HSE06-D3(BJ)//r²SCAN+rVV10 with a ωB97M-V cluster correction run on α-cristobalite SiO2(101) with 4.9 NH2 per nm², etch step (*O)SiF3 + HF(g) + HF(g) → *OH + HF(g) + SiF4(g) (HF breaking the last Si-O back bond, with a second HF as the proton's relay; once the site has reacted with 2 HF), 1.63 nm² cell (remark: r2SCAN+rVV10 missed its lab check on barriers; a higher saddle may lie on the way; a lower path may exist; a proton is already shared or passed in the adsorbed state; other bonds change too; the surface is metastable, as it has a lower form) finished: ΔE‡ relative to the adsorbed reactants = 1.91 eV